| formula | symmetry | method | shear modulus [GPa] | Young's modulus [GPa] | Poisson ratio | density [g/cm³] | hydrostatic bulk modulus [GPa] | universal anisotropy index |
|---|---|---|---|---|---|---|---|---|
| C14H15NOS | Pc | r2SCAN+rVV10 | 5.2 | 13.8 | 0.32 | 1.36 | 11.1 | 1.6 |